r²SCAN+rVV10 predicts that a surface Mo atom (bonded to 10 Mo, and to 2 C of the adsorbate; 0.2 Å above the adsorbate-free surface's top heavy atom; one of 2 alike) beside intact adsorbed Cr(CO)6 on adsorbate-free Mo(110) (coverage 0.89 per nm²) has a length of the shortest molybdenum–molybdenum bond of 2.71 Å, a longest Mo–Mo bond of 3.23 Å and a molybdenum–carbon bond distance to the adsorbate of 2.29 Å.